Calculated properties

r2SCAN gives the 237Np Mössbauer spectrum of Np2O9PbRb3 [No. 164] an isomer shift against NpAl2 (Np) of -55 mm/s. r2SCAN+rVV10 gives the 237Np Mössbauer spectrum of Cr2NpRb3Se6 [No. 12] an isomer shift against NpAl2 (Np) of 15 mm/s.